Simulation summary

- (0001)-oriented Y₃Si₅ contact on (111)-oriented silicon, with nitrogen substituted for silicon at the interface, at a coverage of 1.3 × 10¹⁴ atoms cm⁻²: HSE06 (remark: another sort of site lies lower; a lone dopant may differ; an idealized interface; the same calculation in r2SCAN failed its lab check) interface segregation energy E_seg with respect to bulk Si -1.85 eV, dopant energy at the interface relative to that in bulk Y₃Si₅ -0.90 eV, relative solute energy in bulk Y₃Si₅ (solute in bulk Si taken as zero) -0.95 eV, change in the conduction-band Schottky barrier with dopant segregation (doped − undoped) 0.00 eV
- F interstitial at the interface between GeO₂ and the Ge(111) substrate, at a coverage of 1.79 × 10¹⁴ atoms cm⁻²: HSE06 (remark: another sort of site lies lower; a nearly equal site gives another shift; an idealized interface; this method failed its lab check) interface segregation energy E_seg with respect to bulk Ge -0.80 eV
- Te in place of As or P at the interface of In0.5Al0.5As on InP(001), 0.72×10¹⁴ per cm²: r2SCAN dopant energy at the interface relative to that in bulk InP 0.01 eV, dopant energy at the interface relative to that in bulk In₀.₅Al₀.₅As -0.14 eV
- (010)-oriented TiSi contact on (110)-oriented silicon, with selenium substituted for silicon at the interface, at a coverage of 1.59 × 10¹⁴ atoms cm⁻²: HSE06 (remark: the contact is strongly strained; an idealized interface; the same calculation in r2SCAN failed its lab check) interface segregation energy E_seg with respect to bulk Si -2.55 eV, dopant energy at the interface relative to that in bulk TiSi -1.84 eV, relative solute energy in bulk TiSi (solute in bulk Si taken as zero) -0.70 eV
- (101)-oriented NiGe contact on (111)-oriented germanium, with bismuth substituted for germanium at the interface, at a coverage of 1.79 × 10¹⁴ atoms cm⁻²: r2SCAN (remark: the reference site may not be converged; an idealized interface; this method failed its lab check) interface segregation energy E_seg with respect to bulk Ge -1.32 eV, dopant energy at the interface relative to that in bulk NiGe -1.00 eV, relative solute energy in bulk NiGe (solute in bulk Ge taken as zero) -0.32 eV
- (0001)-oriented Ti₅Si₃ contact on (111)-oriented silicon, with sulfur substituted for silicon at the interface, at a coverage of 1.95 × 10¹⁴ atoms cm⁻²: r2SCAN (remark: another sort of site lies lower; the contact is strongly strained; a lone dopant may differ; an idealized interface; this method failed its lab check) dopant energy at the interface relative to that in bulk Ti₅Si₃ -1.51 eV
- copper at an interfacial interstitial position in the TiSi(111)/Si(001) contact, at a coverage of 0.56 × 10¹⁴ atoms cm⁻²: r2SCAN (remark: another sort of site lies lower; a nearly equal site gives another shift; an idealized interface; this method failed its lab check) interface segregation energy E_seg with respect to bulk Si -1.62 eV, dopant energy at the interface relative to that in bulk TiSi -2.05 eV, change in the conduction-band Schottky barrier with dopant segregation (doped − undoped) -0.06 eV
- B replacing Ga at the interface between InAs and the GaSb(001) substrate, at a coverage of 0.66 × 10¹⁴ atoms cm⁻²: r2SCAN dopant energy at the interface relative to that in bulk GaSb 0.00 eV, change in band lineup (InAs minus GaSb) 0.00 eV
- substitutional As impurity (Ge or Si site) at the Si₀.₇₅Ge₀.₂₅-on-Si(110) interface, at a coverage of 1.19 × 10¹⁴ atoms cm⁻²: HSE06 (remark: the alloy is an ordered stand-in) interface segregation energy E_seg with respect to bulk Si -0.03 eV, dopant energy at the interface relative to that in bulk Si₀.₇₅Ge₀.₂₅ 0.02 eV, relative solute energy in bulk Si₀.₇₅Ge₀.₂₅ (solute in bulk Si taken as zero) -0.05 eV
- Bi in place of Si at the interface of TiSi(101) on Si(001), 1.69×10¹⁴ per cm²: r2SCAN (remark: a nearly equal site gives another shift; an idealized interface; this method failed its lab check) interface segregation energy E_seg with respect to bulk Si -0.78 eV, dopant energy at the interface relative to that in bulk TiSi -2.11 eV, relative solute energy in bulk TiSi (solute in bulk Si taken as zero) 1.33 eV, change in the conduction-band Schottky barrier with dopant segregation (doped − undoped) -0.31 eV
- interstitial Cl at the In₀.₅Ga₀.₅As/InP(001) interface, at a coverage of 1.43 × 10¹⁴ atoms cm⁻²: r2SCAN (remark: a nearly equal site gives another shift) dopant energy at the interface relative to that in bulk In₀.₅Ga₀.₅As 0.16 eV, change in band lineup (In₀.₅Ga₀.₅As minus InP) -0.10 eV
- substitutional Se impurity (Ge or Si site) at the Si₀.₅Ge₀.₅-on-Si(110) interface, at a coverage of 1.19 × 10¹⁴ atoms cm⁻²: r2SCAN (remark: the alloy is an ordered stand-in) interface segregation energy E_seg with respect to bulk Si -0.03 eV, dopant energy at the interface relative to that in bulk Si₀.₅Ge₀.₅ 0.00 eV, relative solute energy in bulk Si₀.₅Ge₀.₅ (solute in bulk Si taken as zero) -0.04 eV
- Sn_Si at the CoSi₂/Si(001) interface with 0.5 ML Co, at a coverage of 1.69 × 10¹⁴ atoms cm⁻²: r2SCAN (remark: the contact is strongly strained; an idealized interface; this method failed its lab check) interface segregation energy E_seg with respect to bulk Si -0.33 eV, dopant energy at the interface relative to that in bulk CoSi₂ -1.23 eV, relative solute energy in bulk CoSi₂ (solute in bulk Si taken as zero) 0.90 eV
- (101̄1)-oriented Ti₅Si₃ contact on (001)-oriented silicon, with antimony substituted for silicon at the interface, at a coverage of 1.69 × 10¹⁴ atoms cm⁻²: HSE06 (remark: the contact is strongly strained; an idealized interface; the same calculation in r2SCAN failed its lab check) interface segregation energy E_seg with respect to bulk Si -0.71 eV, dopant energy at the interface relative to that in bulk Ti₅Si₃ -0.48 eV, relative solute energy in bulk Ti₅Si₃ (solute in bulk Si taken as zero) -0.23 eV
- interfacial O occupying the N site at the Pt(311)/GaN(101̄0) contact, at a coverage of 2.02 × 10¹⁴ atoms cm⁻²: HSE06 (remark: the reference site may not be converged; a lone dopant may differ; an idealized interface; the same calculation in r2SCAN failed its lab check on Si and Ge) dopant energy at the interface relative to that in bulk GaN -1.89 eV
- (101)-oriented NiGe contact on (111)-oriented germanium, with selenium substituted for germanium at the interface, at a coverage of 1.79 × 10¹⁴ atoms cm⁻²: HSE06 (remark: the reference site may not be converged; an idealized interface; the same calculation in r2SCAN failed its lab check) interface segregation energy E_seg with respect to bulk Ge -2.77 eV, dopant energy at the interface relative to that in bulk NiGe -1.57 eV, relative solute energy in bulk NiGe (solute in bulk Ge taken as zero) -1.20 eV